Calculations on tetragonal TeMoO6 in P4/mbm with GLLB-SC (remark: doubtful) yield a mean electron mass of 0.32 electron masses.